DFT results

[binary-encounter-Bethe (BEB) theory on Hartree-Fock orbitals with an ωB97M-V threshold] gaseous AlMe(OH2), name: aqua(methyl)aluminium (remark: not checked against measurements): Maxwellian electron-impact ionization rate coefficient at Te = 2 eV = 1.7e-15 m³/s, Maxwellian electron-impact ionization rate coefficient at Te = 3 eV = 7.4e-15 m³/s, Maxwellian electron-impact ionization rate coefficient at Te = 5 eV = 2.8e-14 m³/s, Maxwellian electron-impact ionization rate coefficient at Te = 10 eV = 9.8e-14 m³/s
[optB88-vdW//rev-vdW-DF2] NH2NH coadsorbed with acac on Ru(0001) (acac preadsorbed at 2.5 nm⁻²), 1.59 nm² cell, acac: acetylacetonate (remark: the same calculation in rev-vdW-DF2 missed its lab check on clean surfaces; the clean surface's cell may differ in width): ΔE_ads relative to the clean surface (positive = weaker adsorption) = 0.29 eV
[B3LYP-D4/C-PCM] first transition state in the aqueous oxidation of the Si-H bond of Si(GeH3)2(SiH3)-H (a cluster model of SiGe) by HO2⁻, 3 further explicit waters, etchant at 1 mol/L, multistep oxidation; at this point: Si-O forms: Si(central)–H(leaving) bond length = 1.532 Å, absolute value of the imaginary frequency = 88 cm^-1, forming Si–O bond distance = 2.302 Å, ∠(incoming group···central atom–leaving group) = 177 degrees
[HSE06 on r2SCAN geometries] amorphous In-Ga-Zn oxide (In:Ga:Zn = 1:1:4), Zn atom (bonded to 4 O; 2.61 Å from the defect) at an O vacancy (charge +2; the missing O was bonded to 2 Ga and 1 Zn; nearest metals Zn at 2.6 Å, Ga at 3.0 Å, Zn at 3.1 Å, Ga at 3.1 Å and In at 3.1 Å) (remark: such values missed their lab check; a learned potential made the glass; includes a lasting rearrangement of the glass): QCC C_Q for Zn-67 = 23.1 MHz